DFT results

[DFT (PBEsol)] Ca2VO3 (C2/m), neutral O monovacancy (next to 3 Ca and 3 V), 48-atom cell: calculated widest gap in the density of states around EF = 0.616 eV, calculated energy of the lowest unoccupied state relative to the highest occupied state = 0.616 eV
[DFT (PBEsol)] Cd4GeSiO8 (P2/m), neutral Ge interstitial, 28-atom cell, from the pure elements: formation energy = 4.97 eV
[DFT (PBEsol)] Ti2NbSn (Cmcm), (010)-oriented surface, 9.6 Å film: surface energy per unit area = 1.81 J m-2
[TASK] MgAlB4 (P6/mmm), (11-20)-oriented surface, 7.6 Å film: E_vac − EF = 4.39 eV